DFT results

BaZn2Si2O7 [Cmcm], Hg substituting for Zn, 8.33% Hg by LDA → calculated width of the largest electronic gap close to E_F 2.865 eV, calculated HOMO-LUMO gap 2.865 eV
BaZnP2O7 [P-1], Lu substituting for Ba, 1 in 4 by GGA-PBEsol (remark: doubtful: the cell isn't fully relaxed) → calculated width of the largest electronic gap close to E_F 2.937 eV, calculated HOMO-LUMO gap 0.354 eV